{"compound": "Rb2CaNiF6", "space_group": "Fm-3m", "system": "Cu_Ni center, 1 in 4", "method": "AK13", "total magnetic moment per cell [Bohr magnetons]": 6.997, "maximum spin magnetic moment on a single atom [Bohr magnetons]": 1.771}
{"compound": "Fe2TiO5", "space_group": "C2/c", "system": "Ta_Ti center, 1 in 4", "method": "PBEsol", "remark": "doubtful", "total magnetic moment per cell [Bohr magnetons]": 0.338, "maximum spin magnetic moment on a single atom [Bohr magnetons]": 3.464}
{"compound": "La3ScO6", "space_group": "Cmc2_1", "system": "P_O center (site 1 of 4), 1 in 24", "method": "r2SCAN+D3(BJ)-ATM", "total magnetic moment per cell [Bohr magnetons]": 1, "maximum spin magnetic moment on a single atom [Bohr magnetons]": 0.443}
{"compound": "wurtzite ZnTe", "space_group": "P63mc", "system": "Ta substituting for Zn, 1 in 18", "method": "r2SCAN", "total magnetic moment per cell [Bohr magnetons]": 2.994, "maximum spin magnetic moment on a single atom [Bohr magnetons]": 1.646}
{"compound": "CrPd14Ga", "space_group": "P4/mmm", "system": "Vac_Pd^0 center (site 2 of 5), 32-atom cell", "method": "r2SCAN+rVV10", "remark": "doubtful", "total magnetic moment per cell [Bohr magnetons]": 4.891}
{"compound": "SbVO4", "space_group": "I4_1md", "system": "Va_V^0 center, 24-atom cell", "method": "r2SCAN+D3(BJ)", "total magnetic moment per cell [Bohr magnetons]": 3, "maximum spin magnetic moment on a single atom [Bohr magnetons]": 0.895}
{"compound": "Y3VO7", "space_group": "C2221", "system": "neutral O vacancy (site 1 of 5), 44-atom cell", "method": "PBEsol", "total magnetic moment per cell [Bohr magnetons]": 2, "maximum spin magnetic moment on a single atom [Bohr magnetons]": 0.478}
{"compound": "stannite copper cadmium tin sulphide", "space_group": "I-42m, tetragonal", "system": "substitutional erbium impurity at the tin site, on 1 of 4 sublattice sites", "method": "r2SCAN", "remark": "doubtful", "total magnetic moment per cell [Bohr magnetons]": 3.126, "maximum spin magnetic moment on a single atom [Bohr magnetons]": 2.942}
{"compound": "ScZn3GaO6", "space_group": "R3m", "system": "neutral Zn vacancy (site 3 of 3), 33-atom cell", "method": "r2SCAN", "total magnetic moment per cell [Bohr magnetons]": 1.998, "maximum spin magnetic moment on a single atom [Bohr magnetons]": 0.438}
{"compound": "La2PbSnO6", "space_group": "R3", "system": "N_O center (3-fold site), 1 in 24", "method": "vdW-DF-C09", "total magnetic moment per cell [Bohr magnetons]": 1, "maximum spin magnetic moment on a single atom [Bohr magnetons]": 0.329}
{"compound": "Cs4Au2AsBi", "space_group": "Amm2", "system": "Vac_As^0 center, 32-atom cell", "method": "PBEsol", "remark": "doubtful: the moment doesn't fit the electron count, so bands are partly filled on this k-mesh", "total magnetic moment per cell [Bohr magnetons]": 0.728, "maximum spin magnetic moment on a single atom [Bohr magnetons]": 0.024}
{"compound": "CrAsTe", "space_group": "P2_13", "system": "As_Cr^0 center, 24-atom cell", "method": "MGGAC", "total magnetic moment per cell [Bohr magnetons]": 21, "maximum spin magnetic moment on a single atom [Bohr magnetons]": 3.202}